{"formula": "an adatom of Pd on free-standing monolayer GaS", "xc": "HSE", "remark": "such sites, shapes and spins missed their lab check", "Pd height above the top atomic layer in charge state 0 [Å]": 1.24, "Bader charge of Pd for the defect in charge state 0 [e]": 0.02, "total spin magnetization for charge state -1 [Bohr magnetons]": 1, "nearest-neighbor Pd–S distance in charge state -1 [Å]": 2.26, "Pd height above the top atomic layer in charge state -1 [Å]": 0.39, "Bader charge of Pd for the defect in charge state -1 [e]": -0.10}